Computed values

crystal, case, method, remark, result
OH-terminated α-cristobalite SiO2(101) bearing 4.9 single Si–OH groups per square nanometer, "O atom (in C4H9Cl2HfO; bonded to C and Hf; accepting an H bond from O) of the adsorbed product of the step O-HfCl3* + tBuOH → O-HfCl2(OtBu)* + HCl (earlier: HfCl4 binds at O-H and loses Cl as HCl), coverage 0.61 per nm²", HSE06 ΔSCF on r2SCAN+rVV10 geometries, "its lab check passed, but had no case like this; the product may have lower forms", "O 1s core ionization energy (relative to the vacuum level of the surface with no adsorbate, calibrated using one experimental peak) 536.90 eV; ΔBE(O 1s) vs. the substrate peak -1.05 eV"
bare anatase TiO2(101), "surface O atom (bonded to 2 Ti, and to Hf of the adsorbate; level with the adsorbate-free surface's top heavy atom; one of 2 alike) beside the adsorbed product of the step Hf(NMe2)4 → Hf(NMe2)3* + NMe2*, coverage 0.86 per nm²", r2SCAN ΔSCF on r2SCAN+rVV10 geometries, "its lab check passed, but had no case like this; the product may have lower forms", "O 1s core ionization energy (relative to the vacuum level of the surface with no adsorbate, calibrated using one experimental peak) 535.60 eV; ΔBE(O 1s) vs. the substrate peak 0.02 eV; O 1s CLS in the initial-state approximation, relative to the substrate peak -0.12 eV; screening component of the substrate-referenced oxygen 1s binding-energy shift 0.14 eV"
"OH-terminated m-HfO2(-111) (terminal OH: 2.3 nm⁻², bridging OH: 2.3 nm⁻²)", "surface O atom (bonded to 3 Hf, and to Ti of the adsorbate; 1.3 Å below the adsorbate-free surface's top heavy atom) beside the adsorbed product of the step O-H* + Ti(OiPr)4 → O-Ti(OiPr)3* + iPrOH, coverage 0.76 per nm²", r2SCAN ΔSCF on r2SCAN+rVV10 geometries, "its lab check passed, but had no case like this; the product may have lower forms", "O 1s core ionization energy (relative to the vacuum level of the surface with no adsorbate, calibrated using one experimental peak) 535.08 eV; ΔBE(O 1s) vs. the substrate peak -0.12 eV; O 1s CLS in the initial-state approximation, relative to the substrate peak -0.12 eV; screening component of the substrate-referenced oxygen 1s binding-energy shift 0.00 eV"
Mo(110) with one threefold-site O atom per two top-layer Mo atoms (2×1 periodicity), "O atom (bonded to C and Hf, and to Mo of the surface) of intact adsorbed Hf(OMe)4, coverage 0.89 per nm²", r2SCAN ΔSCF on r2SCAN+rVV10 geometries, "its lab check passed, but had no case like this", "O 1s core-level binding energy (CLBE, Fermi-level reference, aligned to one measured peak) 531.49 eV"
Ru(0001) slab with an ordered (2×2) overlayer of O adatoms in threefold hcp positions (¼ monolayer), "O atom (bonded to H and C, and to Ru of the surface; donating an H bond to O) of intact adsorbed iPrOH, coverage 0.99 per nm²", PBEsol ΔSCF on r2SCAN+rVV10 geometries, -, "O 1s core-level binding energy (CLBE, Fermi-level reference, aligned to one measured peak) 532.96 eV"
hydroxylated α-Al2O3(0001) slab carrying 15.3 bridging OH groups per square nanometer of surface, "surface O atom (bonded to H and 2 Al, and to Al of the adsorbate; donating 2 H bonds to O; 0.2 Å above the adsorbate-free surface's top heavy atom) beside the adsorbed product of the step O-H* + AlMe3 → O-AlMe2* + CH4, coverage 0.73 per nm²", HSE06 ΔSCF on r2SCAN+rVV10 geometries, "its lab check passed, but had no case like this; the product may have lower forms", "O 1s core ionization energy (relative to the vacuum level of the surface with no adsorbate, calibrated using one experimental peak) 536.02 eV; ΔBE(O 1s) vs. the substrate peak 1.87 eV"
hydroxylated (-111) face of monoclinic-phase ZrO2 bearing 4.5 bridging OH groups per square nanometer, "O atom (in C7H12HfNO; bonded to H and Hf, and to Zr of the surface; accepting an H bond from O) of the adsorbed product of the step O-Hf(C5H5)(NMe2)2* + H2O → O-Hf(C5H5)(NMe2)(OH)* + HNMe2 (earlier: HfCp(NMe2)3 binds at O-H and loses NMe2 as HNMe2), coverage 0.75 per nm²", HSE06 ΔSCF on r2SCAN+rVV10 geometries, "its lab check passed, but had no case like this; the product may have lower forms", "O 1s core ionization energy (relative to the vacuum level of the surface with no adsorbate, calibrated using one experimental peak) 536.72 eV; ΔBE(O 1s) vs. the substrate peak 2.09 eV"
(111) surface of iridium with 25% of its fcc hollows occupied by oxygen in a 2×2 superstructure, "surface O atom (bonded to 3 Ir, and to Ti of the adsorbate; 0.1 Å above the adsorbate-free surface's top heavy atom) beside intact adsorbed TiCl4, coverage 0.98 per nm²", PBEsol ΔSCF on r2SCAN+rVV10 geometries, "its lab check passed, but had no case like this", "O 1s core-level binding energy (CLBE, Fermi-level reference, aligned to one measured peak) 530.82 eV"